First-principles data

elementary step H2* → 2H* on Ru(10-15) in the presence of 2.4 acac* per nm², 1.69 nm² cell, acac: acetylacetonate
functional: harmonic transition-state theory on rev-vdW-DF2
remark: this method missed its lab check on clean surfaces' barriers
log₁₀(k_−1/s⁻¹), reverse step, per site with θ = 1 for each reacting adsorbate, T = 300 °C: 8.0
log10 of the reactive sticking coefficient at 300 °C, neglecting site blocking by the layer: 0.0

the reaction CH3CH2I* → CH3CHI* + H* on Rh(111) precovered with 3.0 CH2CHCH2 per nm², 1.01 nm² cell
functional: harmonic transition-state theory on RPBE//rev-vdW-DF2
remark: the layer rearranges into a higher form than its reference, and a lower one may exist; an adsorbed state may be short-lived; the barrier may be too high, as the path starts above the reactants' lowest state
log₁₀(k_−1/s⁻¹), reverse step, per site with θ = 1 for each reacting adsorbate, T = 300 °C: 11.1